formula; case; functional; remark; result
polar orthorhombic (Pca21) HfO2 with Y on 6.25% of the cation sites and Nb on 6.25% of the cation sites; (001) film at 0% biaxial strain, one quasi-random Hf28Y2Nb2O64 cell, lowest unconstrained path found for polarization reversal in 32 formula units; LDA; not checked against measurements; energy barrier to polarisation reversal, ΔE_b 39.0 meV per formula unit
cerium-doped ZrO2 in the polar Pca2_1 phase, Ce on 12.5% of cation sites; uniform switching with polar-spacer interchange, (111) film, ε_biax = +2%, one quasirandom Zr28Ce4O64 cell; PBEsol; not checked against measurements; "energy barrier to polarisation reversal, ΔE_b 15.9 meV per formula unit; relative energy of the reversed state (initial state = 0, dopants not redistributed) 5.1 meV per formula unit; half the switched polarization along c 42.7 μC cm⁻²"
Mg-Ge co-doped wurtzite GaN with 8.33% Mg and 8.33% Ge on the cation sites; σ = 0, Ga40Mg4Ge4N48 SQS (one configuration), lowest path found for P reversal of 48 f.u., no constraint on the path; HSE06 on r2SCAN+rVV10 geometries; not checked against measurements; energy barrier to polarisation reversal, ΔE_b 101.9 meV per formula unit
polar Pca2₁ phase of ZrO2 with 6.25 cat.% La and 6.25 cat.% Ta; (001) thin film, in-plane biaxial strain +2%, one Zr28La2Ta2O64 quasirandom supercell, homogeneous ferroelectric switching along the Pbcm path in which O²⁻ penetrates the cation planes; r²SCAN; not checked against measurements; "energy barrier to polarisation reversal, ΔE_b 157.9 meV per formula unit; relative energy of the reversed state (initial state = 0, dopants not redistributed) -1.3 meV per formula unit; half the switched polarization along c 76.4 μC cm⁻²"
polar Pca2₁ phase of HfO2 with 6.25 cat.% Mg and 6.25 cat.% Mo; unstressed, a single quasi-random Hf28Mg2Mo2O64 supercell, uniform P reversal in which polar and spacer layers trade places; HSE06 on r2SCAN+rVV10 geometries; "not checked against measurements; may be too low, as this method's own top may lie elsewhere; another path to the same state is lower"; energy barrier to polarisation reversal, ΔE_b 25.3 meV per formula unit
wurtzite GaN with Sr on 8.33% of the cation sites and Si on 8.33% of the cation sites; stress-free, one quasi-random Ga40Sr4Si4N48 cell, uniform polarization reversal through the layered hexagonal structure; r2SCAN+rVV10; not checked against measurements; "energy barrier to polarisation reversal, ΔE_b 459.3 meV per formula unit; relative energy of the reversed state (initial state = 0, dopants not redistributed) -1.1 meV per formula unit; half the switched polarization along c 131.2 μC cm⁻²"
polar orthorhombic (Pca21) Hf0.5Zr0.5O2 with Ga on 12.5% of the cation sites and compensating vacancies on 3.12% of the O sites; (111) film at 0% biaxial strain, one quasi-random Hf14Zr14Ga4O62 cell, uniform polarization reversal with oxygen crossing the cation planes, through Pbcm; HSE06 on r2SCAN+rVV10 geometries; "not checked against measurements; includes an atom's hop to another site"; energy barrier to polarisation reversal, ΔE_b 163.0 meV per formula unit
polar orthorhombic (Pca21) ZrO2 with Sr on 6.25% of the cation sites and Nb on 12.5% of the cation sites; stress-free, one quasi-random Zr26Nb4Sr2O64 cell, uniform polarization reversal with the polar and spacer layers swapping roles; PBEsol; not checked against measurements; "energy barrier to polarisation reversal, ΔE_b 30.9 meV per formula unit; relative energy of the reversed state (initial state = 0, dopants not redistributed) 4.8 meV per formula unit; half the switched polarization along c 49.8 μC cm⁻²"
anion-doped polar o-ZrO2 with 1.56% of the anion sites occupied by C and 1.56% of the O sites vacant as charge compensation; Zr32CO62 cell at zero stress, most favorable ferroelectric switching path found without constraints in 32 formula units; LDA; "not checked against measurements; its saddle is one of uniform reversal"; energy barrier to polarisation reversal, ΔE_b 9.8 meV per formula unit
o-HfO2 (Pca21) with 6.25 cation % Sr filled layer by layer into adjacent cation planes stacked along [001] and compensating vacancies at 3.12% of the O positions; unclamped Hf30Sr2O62 supercell, homogeneous polarization inversion via centrosymmetric Pbcm, O shifting across the cation planes; HSE06 on r2SCAN+rVV10 geometries; not checked against measurements; energy barrier to polarisation reversal, ΔE_b 183.6 meV per formula unit
polar orthorhombic (Pca21) Hf0.5Zr0.5O2 with Lu on 6.25% of the cation sites and compensating vacancies on 1.56% of the O sites; (001) film at +2% biaxial strain, one quasi-random Hf15Zr15Lu2O63 cell, lowest unconstrained path found for polarization reversal in 32 formula units; PBEsol; "not checked against measurements; the path passes a structure below both polar states"; energy barrier to polarisation reversal, ΔE_b 10.6 meV per formula unit
Ca-Ge co-doped wurtzite GaN with 12.5% Ca and 12.5% Ge on the cation sites; σ = 0, Ga36Ca6Ge6N48 SQS (one configuration), lowest path found for P reversal of 48 f.u., no constraint on the path; PBEsol; not checked against measurements; energy barrier to polarisation reversal, ΔE_b 77.3 meV per formula unit
vacancy-compensated Ca-doped Pca2₁ HfO2, Ca on 6.25% of cation sites and vacancies on 3.12% of O sites; (001) film, biaxial strain ε = 0%, one Hf30Ca2O62 quasirandom cell, lowest-lying unconstrained +P to −P path found, 32 f.u.; r2SCAN+rVV10; "not checked against measurements; the path passes a structure below both polar states"; energy barrier to polarisation reversal, ΔE_b 31.0 meV per formula unit
wurtzite AlN with Sr on 12.5% of the cation sites and Zr on 12.5% of the cation sites; stress-free, one quasi-random Al36Sr6Zr6N48 cell, lowest unconstrained path found for polarization reversal in 48 formula units; HSE06 on r2SCAN+rVV10 geometries; not checked against measurements; energy barrier to polarisation reversal, ΔE_b 37.4 meV per formula unit
orthorhombic Pca2_1 Hf0.5Zr0.5O2:La (6.25% of cation sites) with compensating vacancies on 1.56% and additional uncompensated vacancies on 3.12% of the O sites; no applied stress, one quasirandom Hf15Zr15La2O61 supercell, single-domain homogeneous reversal, Pbcm-mediated, O crossing from one side of the cation planes to the other; r²SCAN; not checked against measurements; "energy barrier to polarisation reversal, ΔE_b 133.8 meV per formula unit; relative energy of the reversed state (initial state = 0, dopants not redistributed) 13.3 meV per formula unit; half the switched polarization along c 64.7 μC cm⁻²"
wurtzite AlN with As on 4.17% of the anion sites; stress-free, Al48N46As2 cell, lowest unconstrained path found for polarization reversal in 48 formula units; HSE06 on r2SCAN+rVV10 geometries; not checked against measurements; energy barrier to polarisation reversal, ΔE_b 92.8 meV per formula unit
wurtzite GaN with Fe on 8.33% of the cation sites; stress-free, one quasi-random Ga44Fe4N48 cell, lowest unconstrained path found for polarization reversal in 48 formula units; HSE06 on r2SCAN+rVV10 geometries; not checked against measurements; energy barrier to polarisation reversal, ΔE_b 110.9 meV per formula unit
polar Pca2₁ phase of Hf0.5Zr0.5O2 with 3.12 cat.% Y and 3.12 cat.% P; 0 GPa, one Hf15Zr15YPO64 quasirandom supercell, spatially uniform +P to −P switching, tetragonal pathway; r²SCAN; "not checked against measurements; probably an upper bound"; energy barrier to polarisation reversal, ΔE_b 30.8 meV per formula unit
Zn-Hf co-doped wurtzite AlN with 16.7% Zn and 16.7% Hf on the cation sites; (0001) film, biaxial strain ε = +2%, one Al32Zn8Hf8N48 quasirandom cell, lowest-lying unconstrained +P to −P path found, 48 f.u.; HSE06 on r2SCAN+rVV10 geometries; not checked against measurements; energy barrier to polarisation reversal, ΔE_b 62.5 meV per formula unit
vacancy-compensated Mg-doped Pca2₁ HfO2, Mg on 6.25% of cation sites and vacancies on 3.12% of O sites; uniform switching with polar-spacer interchange, (001) film, ε_biax = -2%, one quasirandom Hf30Mg2O62 cell; r²SCAN; not checked against measurements; "energy barrier to polarisation reversal, ΔE_b 70.0 meV per formula unit; relative energy of the reversed state (initial state = 0, dopants not redistributed) 49.1 meV per formula unit; half the switched polarization along c 49.1 μC cm⁻²"
wurtzite Al0.75Sc0.25N in which Be replaces 8.33% of the cations and O replaces 8.33% of the anions; no applied stress, one quasirandom Al32Sc12Be4N44O4 supercell, single-domain homogeneous reversal by way of the h-BN-type structure; LDA; not checked against measurements; "energy barrier to polarisation reversal, ΔE_b 75.3 meV per formula unit; relative energy of the reversed state (initial state = 0, dopants not redistributed) 0.0 meV per formula unit; half the switched polarization along c 113.4 μC cm⁻²"
vacancy-compensated Nd-doped Pca2₁ HfO2, Nd on 6.25% of cation sites and vacancies on 1.56% of O sites; (111) film, biaxial strain ε = -2%, one Hf30Nd2O63 quasirandom cell, lowest-lying unconstrained +P to −P path found, 32 f.u.; r²SCAN; not checked against measurements; energy barrier to polarisation reversal, ΔE_b 33.1 meV per formula unit